Simulation summary

At the GGA-PBEsol level, CuSc$_2$O (space group R3m) (under biaxial strain of +3% in the (0001) plane) shows a volume of 14.7 Å³ per atom.
At the HSE level, K$_3$Mg$_2$BiO$_6$ (space group C2/m) shows a lowest optical phonon at the zone centre (negative if imaginary) of 109.5 cm⁻¹.
According to PET-OMAD-S+D3(BJ) (machine-learned potential), GaAlTe$_2$ (space group P-6m2) has a lowest optical phonon at the zone centre (negative if imaginary) of 21.32 cm⁻¹.
According to GGA-PBEsol, Ca$_2$AgZn$_3$ (space group R-3m) has a formation energy of -0.27 eV per atom.